{"formula": "Zn2GeSiN4", "sg": "I-42m", "xc": "optB86b-vdW", "atomic volume [Å3/atom]": 10.9}
{"formula": "Cu2Si (copper silicide)", "sg": "Cmcm", "xc": "DFT (r2SCAN)", "atomic volume [Å3/atom]": 11.9}
{"formula": "Al5N2PAs2", "sg": "R3m", "xc": "PET-OMAD-S (machine-learned potential)", "atomic volume [Å3/atom]": 16.9}
{"formula": "LaLuS3", "sg": "Cmcm", "xc": "rev-vdW-DF2", "atomic volume [Å3/atom]": 23.3}